Simulation summary

DFT (PBE) predicts that β-Ge3N4 (space group P63/m) has a unit-cell edge length a of 8.127 Å, a c-axis lattice parameter of 3.113 Å, a volumetric mass density of 5.109 g/cm3 and a mean nearest-neighbor separation of 1.853 Å. Measurements on it find a = 8.038, c = 3.074 Å (β). Measurements on Ge3N4 (hexagonal) find a density of 5.25 g/cm³ (powder, 298 K).

DFT (PBEsol) gives beta-Mo₂N (+1.5% biaxial strain parallel to (001)) a unit-cell edge length a of 4.279 Å, a c-axis lattice parameter of 7.827 Å, a volumetric mass density of 9.544 g/cm3, a mean nearest-neighbor separation of 2.061 Å, a d_min(N–first shell) of 2.061 Å and a distance from nitrogen to the furthest atom in its first coordination sphere of 2.142 Å. Experiment gives unstrained Mo2N (tetragonal, I41/amd) a = 4.21, c = 8.06 Å. Experiment gives unstrained Mo2N (β, tetragonal, I41/amd) a density of 9.3 g/cm³.